Calculated properties

formula; case; functional; remark; result
gaseous InMe2(NCO); name: (isocyanato)dimethylindium; ωB97X-D3(BJ); -; ZPE 2.302 eV
gaseous Zn(SiMe3)⁻; singlet, anion of: (trimethylsilyl)zinc; ωB97X-D3(BJ); -; ZPE 2.980 eV
gaseous SeCl4; name: selenium tetrachloride; ωB97X-D3(BJ); -; "ZPE 0.147 eV; harmonic frequency of the softest vibrational mode 101 cm⁻¹; highest harmonic frequency 447 cm⁻¹"
gaseous SiF(NH2)3; name: triaminofluorosilane; ωB97X-D3(BJ); -; ZPE 2.260 eV
gaseous CF2ClBr⁻; doublet, anion of: bromochlorodifluoromethane; ωB97X-D3(BJ); -; "ZPE 0.274 eV; harmonic frequency of the softest vibrational mode 64 cm⁻¹; highest harmonic frequency 1112 cm⁻¹"
gaseous ZnMe(O2CH); name: (formato)(methyl)zinc; ωB97X-D3(BJ); -; ZPE 1.614 eV
gaseous C2H3F; name: fluoroethylene; ωB97X-D3(BJ); -; "ZPE 1.208 eV; harmonic frequency of the softest vibrational mode 490 cm⁻¹; highest harmonic frequency 3291 cm⁻¹"
gaseous ReO2Me; name: methyldioxorhenium; ωB97X-D3(BJ); -; "ZPE 1.104 eV; harmonic frequency of the softest vibrational mode 146 cm⁻¹; highest harmonic frequency 3220 cm⁻¹"
gaseous HfCl2; name: hafnium dichloride; ωB97X-D3(BJ); -; ZPE 0.049 eV
gaseous GaO(OH)⁺; doublet, cation of: hydroxooxogallium; ωB97X-D3(BJ); -; ZPE 0.407 eV
gaseous Cu(OEt)⁺; doublet, cation of: ethoxocopper; ωB97X-D3(BJ); -; ZPE 1.829 eV
gaseous Ni(OAc)2⁻; doublet, anion of: bis(acetato)nickel; ωB97X-D3(BJ); -; ZPE 2.756 eV
gaseous TiCpF⁻; quartet, anion of: (cyclopentadienyl)fluorotitanium; ωB97X-D3(BJ); a ground state's spin is unsure; ZPE 2.287 eV
gaseous SiF3(dmae)⁺; doublet, rearranged, cation of: (2-dimethylaminoethoxy)trifluorosilane; ωB97X-D3(BJ); -; ZPE 4.213 eV
gaseous SnMe3(SiMe3); name: trimethyl(trimethylsilyl)tin; ωB97X-D3(BJ); -; ZPE 5.996 eV
gaseous As(NH2)2⁺; singlet, cation of: diamidoarsenic; ωB97X-D3(BJ); -; "ZPE 1.456 eV; harmonic frequency of the softest vibrational mode 306 cm⁻¹; highest harmonic frequency 3671 cm⁻¹"
gaseous CoCp(C2H4)2⁺; doublet, cation of: (cyclopentadienyl)bis(ethylene)cobalt; ωB97X-D3(BJ); -; ZPE 5.311 eV
gaseous ZnEtBr⁻; doublet, anion of: bromo(ethyl)zinc; ωB97X-D3(BJ); -; ZPE 1.742 eV
gaseous ClF2⁻; singlet, anion of: chlorine difluoride; ωB97X-D3(BJ); -; ZPE 0.093 eV
gaseous InH2(OSiMe3); name: dihydrido(trimethylsiloxo)indium; ωB97X-D3(BJ); -; ZPE 3.476 eV
gaseous BiI; name: bismuth monoiodide; ωB97X-D3(BJ); -; "ZPE 0.012 eV; harmonic wavenumber (ωe) 200 cm⁻¹"
gaseous AlMe3(NHMe2)⁺; doublet, cation of: (dimethylamine)trimethylaluminium; ωB97X-D3(BJ); -; ZPE 5.496 eV
gaseous SiH(SiH3)2⁺; singlet, cation of: hydridobis(silyl)silicon; ωB97X-D3(BJ); -; ZPE 1.579 eV
gaseous GaMeF⁻; singlet, anion of: fluoro(methyl)gallium; ωB97X-D3(BJ); -; "ZPE 0.955 eV; harmonic frequency of the softest vibrational mode 73 cm⁻¹; highest harmonic frequency 3077 cm⁻¹"